First-principles data

compound & functional & Cl···Cl separation in the product (cleaved bond) [Å] & product Mayer bond order (MBO) for the broken Cl–Cl bond & length of the shorter newly formed Pt–Cl bond in the product [Å] & Mayer BO of the shorter new Pt-Cl bond in the product & r(Pt–Cl) of the longer newly formed bond in the product [Å] & Mayer BO of the longer new Pt-Cl bond in the product \\
\hline
the gas-phase oxidative addition PtCl2(CO) + Cl2 → PtCl4(CO) & ωB97X-D3(BJ) & 3.31 & 0.04 & 2.23 & 0.98 & 2.29 & 0.82 \\